DFT results

Experiment gives Li2Te (Fm-3m) a = 6.51 Å (cF12). With PBEsol, we obtain for antifluorite Li2Te in Fm-3m a unit cell dimension a of 6.447 Å.

With LDA, we obtain for PdPtSi2 in Pmn2_1 a unit cell dimension a of 3.515 Å, a cell length b of 5.557 Å and a unit-cell parameter c of 5.962 Å.